First-principles data

L21 GaMnIr2 / r2SCAN meta-GGA / real part ε1 of the complex permittivity for 633 nm light: 9.5 / imaginary relative permittivity (2nk) at 633 nm: 20
Ga4NiHf (Cmcm) / r2SCAN meta-GGA / real part ε1 of the complex permittivity for 633 nm light: 4.1 / imaginary relative permittivity (2nk) at 633 nm: 32
NbTaAgS4 (P3m1) / r2SCAN+rVV10 / real part ε1 of the complex permittivity for 633 nm light: 11 / imaginary relative permittivity (2nk) at 633 nm: 4.2
Zn2Rh3Hf (P-3m1) / r2SCAN meta-GGA / real part ε1 of the complex permittivity for 633 nm light: 1.7 / imaginary relative permittivity (2nk) at 633 nm: 21